Calculated properties

intermediate of the gas-phase reaction HfCp2Cl2 + HOSiH2OSiH2OH → Hf(OSiH2OSiH2OH)CpCl2 + CpH, singlet, whose only reacting bonds are the old H-O and the new Hf-O and the new H-C; path: direct proton transfer from the second OH; second reactant: a molecular model of a pair of neighbouring silanols; surface modeled: silica / PW6B95-D3(BJ)//ωB97X-D3(BJ) (remark: not checked against measurements) / enthalpy at 298 K relative to the separated reactants -69.6 kJ/mol